Computed values

r²SCAN predicts that an O atom (bonded to 2 In, 1 Ga and 1 Zn; 3.36 Å from the defect) at an O vacancy (charge 0; the missing O was bonded to 2 In and 2 Zn; nearest metals In at 1.4 Å, Zn at 2.0 Å, Zn at 2.0 Å, Zn at 3.3 Å and Ga at 3.3 Å) in amorphous InGaZnO4 generated with a cooling rate of 270 K/ps (remark: such values missed their lab check; a learned potential made the glass; the structure isn't a minimum in HSE06; includes a lasting rearrangement of the glass) has a nuclear quadrupole coupling constant C_Q of ¹⁷O of 2.86 MHz and a quadrupole asymmetry parameter η of 0.51.